{"compound": "dissociation of SiClI3* into SiI3* and Cl* on Si-terminated hexagonal MoSi2(10-11)", "method": "r2SCAN+rVV10//rev-vdW-DF2", "remark": "the same calculation in rev-vdW-DF2 missed its lab check; the surface itself rearranges", "activation barrier from the adsorbed reactant [eV]": 1.07, "energy of the transition state relative to the gas-phase reactant [eV]": 0.35}
{"compound": "the reaction SiF2I2* → SiFI2* + F* on Si-terminated HfSi(210) (axes b < c < a)", "method": "optB88-vdW//rev-vdW-DF2", "remark": "the same calculation in rev-vdW-DF2 missed its lab check; an adsorbate has partly split; it probably has a faster way to split", "activation barrier from the adsorbed reactant [eV]": 0.74}
{"compound": "N2O(ads) → N2(ads) + O(ads) on Ru(0001) with 1.3 nm⁻² of preadsorbed 2,3-dimethylbutadiene", "system": "1.59 nm² cell, dmbd: 2,3-dimethylbutadiene", "method": "rev-vdW-DF2", "remark": "this method missed its lab check on clean surfaces' barriers", "activation barrier from the adsorbed reactant [eV]": 0.16, "reverse activation barrier from the separately adsorbed products [eV]": 3.01, "energy of the transition state relative to the gas-phase reactant [eV]": -1.21}
{"compound": "H-transfer step from adsorbed Ir(CH2CHCH2)3 to the Ir(100) surface, Ir(CH2CHCH2)3* → Ir(CH2CHCH2)2(CH2CHCH)* + H*", "method": "RPBE//rev-vdW-DF2", "activation barrier from the adsorbed reactant [eV]": 0.55, "energy of the transition state relative to the gas-phase reactant [eV]": 0.34}
{"compound": "decomposition of CoH(PF3)4* to CoH(PF3)3* + PF3* on Si-terminated CoSi2(111) with an overlayer of 16.1 Si atoms nm⁻²", "system": "1.49 nm² surface supercell", "method": "RPBE//rev-vdW-DF2", "remark": "the barrier may be too high, as the path starts above the reactants' lowest state; the saddle is mainly another motion than the bond's breaking; the reactant is unbound in this method, so this means little", "activation barrier from the adsorbed reactant [eV]": 1.61}
{"compound": "the reaction C2H2* → 2 CH* on Sc/Si-terminated ScSi(010) (axes c < a < b)", "method": "optB88-vdW//rev-vdW-DF2", "remark": "the same calculation in rev-vdW-DF2 missed its lab check", "activation barrier from the adsorbed reactant [eV]": 1.31, "energy of the transition state relative to the gas-phase reactant [eV]": -0.73}
{"compound": "I elimination from adsorbed cyclo[CH(SiI3)CHCHCHCH] to cyclo[CH(SiI2)CHCHCHCH]* and I* on the C54-TiSi2(131) surface terminated by both Si and Ti (axes a < b < c)", "method": "optB88-vdW//rev-vdW-DF2", "remark": "the same calculation in rev-vdW-DF2 missed its lab check; close to its periodic image, so may depend on the cell's size; it probably has a faster way to split", "activation barrier from the adsorbed reactant [eV]": 0.01, "energy of the transition state relative to the gas-phase reactant [eV]": -2.40}
{"compound": "fragmentation of adsorbed CH3CH(CH3)NCHCHNC(CH3)CH3 into CH3C(CH3)NCHCH and CH3CH(CH3)N adspecies on Al-terminated Ni2Al3(10-11)", "method": "optB88-vdW//rev-vdW-DF2", "remark": "the same calculation in rev-vdW-DF2 missed its lab check", "activation barrier from the adsorbed reactant [eV]": 1.10}
{"compound": "the reaction Co(acac)3* → Co(CH3C(O)CHC(CH2)O)(acac)2* + H* on Co/Si-terminated CoSi(100) precovered with 3.8 I per nm²", "system": "1.56 nm² cell, acac: acetylacetonate", "method": "rev-vdW-DF2", "remark": "this method missed its lab check on clean surfaces' barriers; the search may have missed a lower arrangement of the layer", "activation barrier from the adsorbed reactant [eV]": 1.19, "energy of the transition state less that on the clean surface, both relative to the gas [eV]": 1.29}
{"compound": "splitting of CH3C(O)2CHC(CH3)O* into co-products CH3C(CH)O* and CH3C(O)O* on the (111) face of platinum", "method": "optB88-vdW//rev-vdW-DF2", "remark": "the same calculation in rev-vdW-DF2 missed its lab check", "activation barrier from the adsorbed reactant [eV]": 0.12}
{"compound": "the reaction Al(N(CH3)2)2I* → Al(N(CH3)2)I* + N(CH3)2* on Al-terminated D023-ZrAl3(110)", "method": "RPBE//rev-vdW-DF2", "activation barrier from the adsorbed reactant [eV]": 0.58, "energy of the transition state relative to the gas-phase reactant [eV]": -0.93}
{"compound": "breakup of surface-bound SiN(CH3)2 into surface-bound N(CH3)2 and Si fragments on (0001)-oriented, Si/Ti-terminated Ti5Si3", "method": "r2SCAN+rVV10//rev-vdW-DF2", "remark": "the same calculation in rev-vdW-DF2 missed its lab check; run without spin, with rev-vdW-DF2's change with spin added; the program warned about an electronic state", "activation barrier from the adsorbed reactant [eV]": 1.06}
{"compound": "the reaction (CH3)2NNH2* → CH3N(CH2)NH2* + H* on Mo(110) precovered with 8.0 Cl per nm²", "system": "1.12 nm² cell", "method": "RPBE//rev-vdW-DF2", "remark": "the layer rearranges into a higher form than its reference, and a lower one may exist; the barrier may be too high, as the path starts above the reactants' lowest state; the reactant is unbound in this method, so this means little", "activation barrier from the adsorbed reactant [eV]": 1.64}
{"compound": "reaction Al(C2H5)(Cp)* → Al(C2H5)* + (Cp)* on Al/Sc-terminated Al3Sc(111)", "method": "rev-vdW-DF2", "remark": "this method missed its lab check", "activation barrier from the adsorbed reactant [eV]": 0.16}
{"compound": "reaction Rh(EtCp)(cod)* → Rh(cyclo[CCH2CH2CHCHCH2CH2CH])(EtCp)* + H* on Rh(211) precovered with 7.9 NH per nm²", "system": "1.78 nm² cell, cod: 1,5-cyclooctadiene", "method": "RPBE//rev-vdW-DF2", "remark": "the reactant is unbound in this method, so this means little", "activation barrier from the adsorbed reactant [eV]": 1.07}
{"compound": "surface reaction Ta(CH3)3Cl2* → Ta(CH3)3Cl* + Cl* on aluminum-terminated Al3Ta(110) precovered with 3.6 CH3CH(CH2)CH3/nm²", "system": "1.4 nm² surface supercell", "method": "rev-vdW-DF2", "remark": "this method missed its lab check on clean surfaces' barriers; the barrier may be too high, as the path starts above the reactants' lowest state; the saddle has no imaginary mode on a rigid slab; the layer rearranges into a higher form than its reference, and a lower one may exist", "activation barrier from the adsorbed reactant [eV]": 1.02, "energy of the transition state relative to the gas-phase reactant [eV]": 0.58}
{"compound": "bond-breaking step Al(CH3)Cl* → AlCl* + CH3* on the Al/Cu-terminated (101) slab of θ-CuAl2", "method": "r2SCAN+rVV10//rev-vdW-DF2", "remark": "the same calculation in rev-vdW-DF2 missed its lab check", "activation barrier from the adsorbed reactant [eV]": 0.59}
{"compound": "reaction Cu(CF3C(O)CC(CF3)O)(vtms)* → Cu(vtms)* + CF3C(O)CC(CF3)O* on Al/Cu-terminated η2-CuAl(001) (axes b < c < a)", "system": "vtms: vinyltrimethylsilane, SiC5H12", "method": "rev-vdW-DF2", "remark": "this method missed its lab check", "activation barrier from the adsorbed reactant [eV]": 0.10}
{"compound": "elementary step Rh(CH2CHCH2)(CO)2* → Rh(CH2CHCH2)(CO)* + CO* over the Al/Rh termination of RhAl(110) after deposition of 15.8 Al atoms per nm²", "system": "1.01 nm² surface supercell", "method": "optB88-vdW//rev-vdW-DF2", "remark": "the same calculation in rev-vdW-DF2 missed its lab check on clean surfaces' barriers; the surface itself rearranges", "activation barrier from the adsorbed reactant [eV]": 0.56, "energy of the transition state relative to the gas-phase reactant [eV]": -1.70}
{"compound": "fragmentation of adsorbed SiFN(CH3)2 into N(CH3)2 and SiF adspecies on Si-terminated Mo5Si3(110)", "method": "optB88-vdW//rev-vdW-DF2", "remark": "the same calculation in rev-vdW-DF2 missed its lab check", "activation barrier from the adsorbed reactant [eV]": 1.03}
{"compound": "reaction H2O* → OH* + H* on Si-terminated IrSi(011) (axes b < a < c) precovered with 15.3 Si per nm²", "system": "1.57 nm² surface supercell", "method": "r2SCAN+rVV10//rev-vdW-DF2", "remark": "the same calculation in rev-vdW-DF2 missed its lab check on clean surfaces' barriers; the surface itself rearranges; the layer is metastable", "activation barrier from the adsorbed reactant [eV]": 0.10, "reverse activation barrier from the separately adsorbed products [eV]": 2.09}
{"compound": "Al(CH3CH(CH2)CH3)Cl2* decomposition to Al(CH3CH(CH2)CH3)Cl* + Cl* over the Al/Ru-terminated (110) surface of RuAl", "method": "RPBE//rev-vdW-DF2", "activation barrier from the adsorbed reactant [eV]": 0.26, "energy of the transition state relative to the gas-phase reactant [eV]": -0.72}
{"compound": "elementary step acac* → CH3CCHC(CH3)O* + O* on NiAl(100) (Al-terminated)", "system": "acac: acetylacetonate", "method": "r2SCAN+rVV10//rev-vdW-DF2", "remark": "the same calculation in rev-vdW-DF2 missed its lab check", "activation barrier from the adsorbed reactant [eV]": 0.26}
{"compound": "surface reaction SiHCl3* → SiHCl2* + Cl* on silicon-terminated TaSi2(10-12) precovered with 3.9 N(CH3)2/nm²", "system": "1.53 nm² surface supercell", "method": "r2SCAN+rVV10//rev-vdW-DF2", "remark": "the same calculation in rev-vdW-DF2 missed its lab check on clean surfaces' barriers; the barrier may be too low, as DFT didn't follow the whole path", "activation barrier from the adsorbed reactant [eV]": 1.33, "energy of the transition state relative to the gas-phase reactant [eV]": 0.97}
{"compound": "splitting of surface-bound AlH(CH3)2 into adsorbed Al(CH3)2 and one hydrogen adatom on the aluminum-terminated (110) face of Al3Ti precovered with 6.4 iodine atoms per square nanometer", "system": "1.4 nm² surface supercell", "method": "rev-vdW-DF2", "remark": "this method missed its lab check on clean surfaces' barriers; the surface itself rearranges; the layer rearranges into a lower form than its reference; an adsorbed state may be short-lived; the layer has a lower arrangement that the search missed; the barrier may be far too high, as the path may not begin at the reactant's lowest pose; counts from the reactant's rearranged layer; the top may be too high, as its layer is in a higher form than the reactant's", "activation barrier from the adsorbed reactant [eV]": 0.34}
{"compound": "SiH3N(CH3)2* → SiH2N(CH3)2* + H* on NiSi(111), Ni/Si termination, 1.9 OCH(CH3)CH2NMe2 per nm² precoverage", "system": "1.54 nm² cell, dmap: 1-dimethylamino-2-propoxide", "method": "rev-vdW-DF2", "remark": "this method missed its lab check on clean surfaces' barriers; an adsorbed state may be short-lived; the layer has a lower arrangement that the search missed", "activation barrier from the adsorbed reactant [eV]": 0.11}
{"compound": "reaction Ti(C6H6)2* → Ti(cyclo[CCHCHCHCHCH])(C6H6)* + H* on N/Ti-terminated TiN(100)", "method": "rev-vdW-DF2", "remark": "this method missed its lab check; the barrier may be too low, as DFT didn't follow the whole path", "activation barrier from the adsorbed reactant [eV]": 1.03, "energy of the transition state relative to the gas-phase reactant [eV]": 0.10}
{"compound": "the reaction SiH2I2* → SiH2I* + I* on Si-terminated Mo3Si(110) precovered with 7.4 Br per nm²", "system": "1.35 nm² cell", "method": "RPBE//rev-vdW-DF2", "remark": "the layer rearranges into a higher form than its reference, and a lower one may exist; the reactant is unbound in this method, so this means little", "activation barrier from the adsorbed reactant [eV]": 2.89}
{"compound": "reaction Ti(CH3)Cl3* → Ti(CH2)Cl3* + H* on Al-terminated γ-TiAl(110) precovered with 8.8 H per nm²", "system": "1.37 nm² surface supercell", "method": "RPBE//rev-vdW-DF2", "activation barrier from the adsorbed reactant [eV]": 1.32, "energy of the transition state relative to the gas-phase reactant [eV]": -0.04, "energy of the transition state less that on the clean surface, both relative to the gas [eV]": -0.37}
{"compound": "decomposition of IrF6* to IrF5* + F* on the Al/Ir termination of IrAl(110) in the presence of preadsorbed aluminum (3.9 atoms/nm²)", "system": "1.02 nm² surface supercell", "method": "optB88-vdW//rev-vdW-DF2", "remark": "the same calculation in rev-vdW-DF2 missed its lab check on clean surfaces' barriers; an adsorbed state may be short-lived; it may split as it lands; only an estimate, as no saddle converged; the top lies below the separated reactants or products", "activation barrier from the adsorbed reactant [eV]": -0.10}